First-principles data

According to PBEsol, hexagonal BaVSe₃ (barium vanadium selenide) [P6₃/mmc] (FM state) has a formation energy of -1.2 eV/atom.

At the PBEsol level, an ultrathin sheet of PtAsF (remark: doubtful) shows an E_vac − E_CBM of 4.2 eV.